## 6-layer MoS2 in AbA BcB AbA CaC AbA BcB stacking, sites lettered from the bottom, anions in capitals
r²SCAN+rVV10 results
remark: not checked against measurements
contribution of layer 6 from the bottom to the valence band maximum: 2 %
E_CBM(K) − E_vac (top side): -4.499 eV
layer 1 character of the conduction-band minimum (bottom layer = 1): 0.00 %
layer 2 character of the conduction-band minimum (bottom layer = 1): 0.00 %
layer 3 character of the conduction-band minimum (bottom layer = 1): 0.00 %
layer 4 character of the conduction-band minimum (bottom layer = 1): 100 %

## bare Al(111), ordered monolayer of the carboxylic acid C3H6O2 (R-COOH → RCOO* + ½ H2, R = ethyl), 4.84 molecules per nm², 1 per cell
BEEF-vdW on rev-vdW-DF2 geometries results
remark: not checked against measurements; a thicker slab binds a little more weakly
monolayer formation energy per molecule from the uncoated substrate and the vapor (negative values favorable): -1.76 eV

## amorphous indium gallium oxide with an atomic In:Ga ratio of 2:1, In atom (bonded to 5 O at 2.07 to 2.25 Å), defect-free, quenched sample 4
r2SCAN results
remark: such values missed their lab check, which had only other elements; a learned potential made the glass
¹¹⁵In nuclear quadrupole coupling constant (C_Q): -268 MHz
EFG tensor asymmetry: 0.59

## amorphous mixed oxide of indium, gallium and zinc in the atomic proportions 1:2:1, O atom (bonded to 2 Ga and 2 Zn; 3.98 Å from the defect) at interstitial H (charge -1; as a hydroxyl; nearest metals Zn at 2.3 Å, Zn at 2.4 Å, Zn at 2.6 Å, Ga at 2.8 Å and Ga at 3.5 Å)
LAK on r²SCAN geometries results
remark: such values missed their lab check; a learned potential made the glass; metals trap two of the electrons, and in HSE06 such forms are almost never as stable as charge +1; includes a lasting rearrangement of the glass
¹⁷O quadrupolar coupling constant C_Q: 4.67 MHz

## h-BN (space group P63/mmc), C on N's site next to C on N's site, at the measured lattice, charge -1, spin 1/2, about C2v symmetry, nucleus: B with 2 N at 1.45 to 1.46 Å and 1 C at 1.50 Å, 1.5 Å from the atom with the most spin, mean of 2 alike
r²SCAN on HSE06 geometries results
remark: in a test radical the isotropic part was over 25% off the all-electron value
¹¹B Fermi contact term A_iso: -8.04 MHz
b(¹¹B) (A∥ = a + 2b): 2.70 MHz

## gas-phase reaction CH3CH2NCH2 → C2H4 + CH2NH
r²SCAN-D4//PBE0-D3(BJ) results
remark: not checked against measurements
heat of reaction, ΔH, at 298 K: 99.7 kJ/mol

## cleavage of the Si–O bond by H3PO4 in water for the Si(OH)2F-OSiH3 cluster model of SiO2, 4 further explicit waters, etchant at 1 mol/L, associative path
LC-ωPBE-D3(BJ)/SMD//B3LYP-D4 results
remark: this method missed its lab check
G_rel of the reactant complex (RC) at 25 °C, with the infinitely separated reactants set to zero: 15.1 kJ/mol
Gibbs free energy of the first transition state (Si-O bond formation) relative to the separated reactants at 25 °C: 35.2 kJ/mol
G_rel of the intermediate (adduct, 25 °C, separated reactants as reference): 19.5 kJ/mol
ΔG_TS2 (Si-O breaking + H transfer, T = 25 °C, relative to the free reactants): 61.5 kJ/mol
free energy of the product complex with respect to the isolated reactants at 25 °C: 34.8 kJ/mol

## hydroxylated anatase TiO2(001), with 4.7 terminal OH per nm², Ti atom (in Br2HOTi; bonded to O and 2 Br, and to 2 O of the surface) of the adsorbed product of the step O-TiBr3* + H2O → O-TiBr2(OH)* + HBr (earlier: TiBr4 binds at O-H and loses Br as HBr), coverage 0.78 per nm²
HSE06 ΔSCF on r²SCAN+rVV10 geometries results
remark: its lab check passed, but had no case like this; the real surface's full reconstruction is left out; the product may have lower forms; less sure for a transition metal in a compound
Ti 2p3/2 chemical shift referenced to the substrate's own Ti 2p3/2 line: -0.86 eV

## α-cristobalite SiO2(101) with 4.9 single silanols per nm², reaction O-AlMeCl* + N2H4 → O-AlCl(NHNH2)* + CH4 (co-reactant's ligand exchange; following O-H* + AlMe2Cl → O-AlMeCl* + CH4; the grafted Al is bonded to one O and one OH of the surface), 1.63 nm² cell
r²SCAN+rVV10 results
remark: this method missed its lab check on barriers; a lower path may exist
E_act (adsorbed reactants → TS): 1.32 eV
transition-state energy relative to the separated reactants: 0.01 eV
Ea,rev (from adsorbed products): 1.02 eV

## MoF5 + HN(CH3)2 → Mo(N(CH3)2)F4 + HF (protonolysis, gas phase)
ωB97X-D3(BJ) results
entropy of reaction at 298 K and 1 bar: -37.7 J/(mol K)
ZPE contribution to the enthalpy of reaction: -5.7 kJ/mol

## unsupported 8-cation-layer HfO2 (100) slab cleaved from the tetragonal P42/nmc phase, indexed on a 3.6 × 3.6 × 5.2 Å cell, 2×1 cell, bare
r²SCAN+rVV10 results
remark: not checked against measurements; it may have no barrier to the lower form; only metastable
σ_surf along the 10.31 Å cell vector (tension-positive convention): 0.49 N/m
surface stress in the in-plane direction orthogonal to the 10.31 Å edge of the surface cell (positive values tensile): 8.30 N/m
shear surface stress along the 10.31 Å cell edge (absolute value): 0.23 N/m

## Mo-doped α-Ga2O3 (R-3c) with 3.12% of the Ga sites substituted (1.3×10²¹ cm⁻³), periodic array of neutral dopants, at the undoped r2SCAN lattice, no spin-orbit coupling
LAK on r²SCAN geometries results
remark: not checked against measurements
calculated ε̄_d(maj) − EV of the in-gap Mo d level, majority spin: 2.71 eV
calculated bottom of the majority-spin Mo d level in the gap, above the valence band edge: 2.66 eV
calculated top of the majority-spin Mo d level in the gap above the valence band edge: 2.80 eV
occupation of the Mo d level in the gap, majority spin: 100 %
localisation on the Mo atom of the majority-spin in-gap Mo d band: 79 %

## germanium (111) surface, fully hydrogen-terminated with one H per top Ge atom, after adsorbing 4.8 HCl per nm², 1.25 nm² cell
r²SCAN+rVV10 results
remark: a rebuilt layer, which a real surface needn't reach; this method missed its lab check on level shifts
VBM of the upper half of the slab vs. vacuum: -5.59 eV
LUMO energy of the top half of the slab with respect to the vacuum level: -4.39 eV

## zinc-blende SiGe, substitutional silver on the silicon site (Ag_Si), an ordered alloy, charge +1, spin 1, about Cs symmetry, nucleus: Ge with 3 Si at 2.37 to 2.40 Å and 1 Ag at 2.53 Å, 4.16 Å from the atom with the most spin, mean of 2 alike
r²SCAN on HSE06 geometries results
net spin within the atom's Voronoi cell: 0.229 electrons

## otherwise hydrogen-terminated 4H-SiC(11-20) surface, reaction SiH2Cl* + H* → SiH2* + HCl(g) (elimination from an adsorbed fragment; the group's Cl leaves with the other site's H) at two bonded surface atoms (Si-SiH2Cl and C-H), 1.07 nm² cell
HSE06-D3(BJ)//r²SCAN+rVV10 results
remark: its k-points omit Γ, so the gap may be too wide; the reference surface relaxed to a lower form
energy of the slab's lowest unoccupied state relative to the vacuum level after reaction and removal of any gas-phase product: -1.67 eV

## β-Si3N4 (space group P63/m), Si on N's site next to Ti on Si's site, charge +2, spin 3/2, on the N site with 3 Si at a mean 1.74 Å, about Cs symmetry, nucleus: Si with 4 N at 1.73 to 1.75 Å, 4.14 Å from the atom with the most spin, mean of 2 alike
PBEsol on HSE06 geometries results
remark: the ground state is unsure; the isotropic part lacks core polarization
isotropic hyperfine constant a(²⁹Si): -8.07 MHz
²⁹Si dipolar hyperfine coupling T (A∥ = a_iso + 2T): -0.55 MHz